Computed values

Compound, System, Method, Remark, Quadrupole coupling C_Q of ¹⁷O [MHz]
low-density amorphous InGaZnO₄ (5.24 g/cm³), "O atom (bonded to 2 In and 1 Zn; 3.76 Å from the defect) at an O vacancy (charge +2; the missing O was bonded to 1 In, 1 Ga and 1 Zn; nearest metals Zn at 2.2 Å, Ga at 3.0 Å, Zn at 3.4 Å, In at 3.4 Å and Zn at 3.4 Å)", HSE06 on r2SCAN geometries, such values missed their lab check; a learned potential made the glass; the structure isn't a minimum in HSE06; includes a lasting rearrangement of the glass, 4.93